Computed values

compound & case & theory & remark & result \\
\hline
α-cristobalite SiO2(101) with 4.9 single silanols per nm² & N atom (in C8H18MoN2; bonded to C and Mo; accepting an H bond from O; one of 2 alike) of the adsorbed product of the step O-Mo(NtBu)2(NMe2)* + H → O-Mo(NtBu)2* + HNMe2 (earlier: Mo(NtBu)2(NMe2)2 binds at O-H and loses NMe2 as HNMe2), coverage 0.61 per nm² & HSE06 ΔSCF on r2SCAN+rVV10 geometries & its lab check passed, but had no case like this; the product may have lower forms & core-level N 1s binding energy (from the vacuum level of the adsorbate-free surface, calibrated to one measured line) 402.93 eV \\
gaseous 1,1-dimethylhydrazine (Me2NNH2) & N atom (bonded to N and 2 C), molecule in vacuo & r2SCAN ΔSCF on r2SCAN+rVV10 geometries & - & core-level N 1s binding energy (from the vacuum level, calibrated to one measured line) 405.56 eV; core-level N 1s binding-energy shift (relative to N bonded to 3 H in gaseous NH3) 0.04 eV; initial-state part of the N 1s shift (relative to N bonded to 3 H in gaseous NH3) 1.20 eV; final-state (screening) part of the N 1s shift (relative to N bonded to 3 H in gaseous NH3) -1.16 eV \\
clean Mo(110) surface & N atom (bonded to 2 N, and to Mo of the surface) of intact adsorbed benzotriazole, surface coverage 0.89 nm⁻² & RPBE ΔSCF on r2SCAN+rVV10 geometries & its lab check passed, but had no case like this & core-level N 1s binding energy (from the Fermi level, calibrated to one measured line) 399.11 eV \\
bare (0001) face of beta-Si$_3$N$_4$ & surface N atom (bonded to 2 Si, and to Hf of the adsorbate; 0.4 Å below the adsorbate-free surface's top heavy atom; one of 3 alike) beside the adsorbed product of the step HfCl4 → HfCl3* + Cl*, surface coverage 0.67 nm⁻² & r2SCAN ΔSCF on r2SCAN+rVV10 geometries & its lab check passed, but had no case like this; the surface is metastable, as it has a lower form; the product may have lower forms & core-level N 1s binding energy (from the vacuum level of the adsorbate-free surface, calibrated to one measured line) 402.74 eV; core-level N 1s binding-energy shift (relative to the substrate's own line) 0.11 eV; initial-state part of the N 1s shift (relative to the substrate's own line) 0.39 eV; final-state (screening) part of the N 1s shift (relative to the substrate's own line) -0.28 eV \\
Ru(0001)-p(2×2)-O (θ = 1/4, hcp sites) & N atom (bonded to N, and to Ru of the surface) of intact adsorbed N2O, surface coverage 0.99 nm⁻² & r2SCAN ΔSCF on r2SCAN+rVV10 geometries & at best metastable, as a reacted form is lower & core-level N 1s binding energy (from the Fermi level, calibrated to one measured line) 400.53 eV \\
bare, unpassivated (100) TiN & surface N atom (bonded to 5 Ti, and to Si of the adsorbate; 0.1 Å above the adsorbate-free surface's top heavy atom) beside intact adsorbed SiH2Cl2, surface coverage 0.86 nm⁻² & PBEsol ΔSCF on r2SCAN+rVV10 geometries & its lab check passed, but had no case like this; at best metastable, as a reacted form is lower & core-level N 1s binding energy (from the Fermi level, calibrated to one measured line) 397.73 eV; core-level N 1s binding-energy shift (relative to the substrate's own line) 0.30 eV \\
clean m-HfO$_2$($\bar{1}$11) & N atom (in C4H12NSi; bonded to H, C and Si, and to Hf of the surface) of reacted SiH2(NHtBu)2 (split into C4H12NSi (on Hf and O) and C4H10N (on Hf)), surface coverage 0.76 nm⁻² & HSE06 ΔSCF on r2SCAN+rVV10 geometries & its lab check passed, but had no case like this; other products may be lower & core-level N 1s binding energy (from the vacuum level of the adsorbate-free surface, calibrated to one measured line) 404.65 eV \\
AlN(0001) with 0.75 ML NH$_2$ and 0.25 ML NH$_3$ together capping every top Al atom & surface N atom (bonded to H and Al, and to C of the adsorbate; accepting 2 H bonds from N, donating an H bond to N; level with the adsorbate-free surface's top heavy atom) beside reacted CF2 (turned into CHF2 (with H from the slab, on N)), surface coverage 1.00 nm⁻² & PBEsol ΔSCF on r2SCAN+rVV10 geometries & its lab check passed, but had no case like this; the slab has an unscreened polarization field; the slab's own field lowers the top's lines by roughly 0.55 eV against the substrate's; other products may be lower & core-level N 1s binding energy (from the vacuum level of the adsorbate-free surface, calibrated to one measured line) 402.16 eV; core-level N 1s binding-energy shift (relative to the substrate's own line) 1.32 eV \\
amorphous Al2O3 with 7.2 F per nm² & N atom (bonded to 2 H and C, and to Al of the surface) of intact adsorbed aniline, coverage 0.90 per nm² & r2SCAN ΔSCF on r2SCAN+rVV10 geometries & its lab check passed, but had no case like this; one small patch, and a learned potential made the glass; the surface is metastable, as it has a lower form; a bond of the surface opens & core-level N 1s binding energy (from the vacuum level of the adsorbate-free surface, calibrated to one measured line) 407.25 eV \\
bare, unpassivated (110) NiAl & N atom (in H7NSi3; bonded to 3 Si, and to Al of the surface) of reacted trisilylamine (split into H7NSi3 (on Al and Ni) and 2 × H (on Ni)), surface coverage 1.08 nm⁻² & RPBE ΔSCF on r2SCAN+rVV10 geometries & its lab check passed, but had no case like this; other products may be lower & core-level N 1s binding energy (from the Fermi level, calibrated to one measured line) 397.74 eV \\
H-covered Si(100)-p(2×1) with all dimers doubly occupied (one H per dimer Si) & N atom (in C6H19AlN3; bonded to 2 C and Al; one of 2 alike) of reacted Al(NMe2)3 (turned into C6H19AlN3 (with H from the slab, on Si)), surface coverage 0.85 nm⁻² & r2SCAN ΔSCF on r2SCAN+rVV10 geometries & its lab check passed, but had no case like this; other products may be lower & core-level N 1s binding energy (from the vacuum level of the adsorbate-free surface, calibrated to one measured line) 402.33 eV \\
TaN(100) (cubic, clean, distorted) & N atom (in H4NSi2; bonded to 2 Si, and to Ta of the surface) of reacted trisilylamine (split into SiH2 (on N and Ta), 3 × H (on Ta) and H4NSi2 (on N and Ta)), surface coverage 0.65 nm⁻² & r2SCAN ΔSCF on r2SCAN+rVV10 geometries & its lab check passed, but had no case like this; the thin slab distorts; the surface is metastable, as it has a lower form; the slab is probably too thin, so it may be 0.4 eV off; other products may be lower & core-level N 1s binding energy (from the Fermi level, calibrated to one measured line) 397.07 eV; core-level N 1s binding-energy shift (relative to the substrate's own line) -1.36 eV; initial-state part of the N 1s shift (relative to the substrate's own line) -2.33 eV; final-state (screening) part of the N 1s shift (relative to the substrate's own line) 0.97 eV \\
bare Cu(111) & N atom (in C2H6N; bonded to 2 C, and to 2 Cu of the surface) of the adsorbed product of the step SiMe3(NMe2) → SiMe3* + NMe2*, coverage 1.14 per nm² & RPBE ΔSCF on r2SCAN+rVV10 geometries & its lab check passed, but had no case like this; the product may have lower forms & core-level N 1s binding energy (from the Fermi level, calibrated to one measured line) 397.70 eV \\